Computed values

Task: estimate the an optimally tuned hybrid (PBE-based) result for monoclinic Au2SbS2 (C2/m).
Answer: tuned share of exact exchange at short range 30.8 % and spread of the Wannier function that it's tuned on 1.31 Å²

Task: estimate the an optimally tuned hybrid (PBE-based) result for tetragonal gallium aluminum phosphide Ga3AlP4 (I-42m).
Answer: tuned share of exact exchange at short range 23.9 % and spread of the Wannier function that it's tuned on 3.33 Å²